Simulation summary

According to DFT (PBE), SiSn(0 1 0) (Amm2, No. 38) (10.7 Å film, hydrogen-capped) has an ionization potential of 4.15 eV.
At the DFT (PBEsol) level, a Ti_{V} center in C2GaV (R3m, No. 160) (1 in 7) (remark: doubtful) shows an a of 3.294 Å and a unit cell dimension c of 15.61 Å.
At the DFT (PBE) level, the (110) surface of NbRu2Al (Fm-3m) (6.6 Å film) shows a specific surface energy of 2.51 J/m2.
According to DFT-LDA, Ag3Pt(1 1 1) (Pm-3m, No. 221) (4.6 Å film) has a specific surface energy of 1.56 J/m2.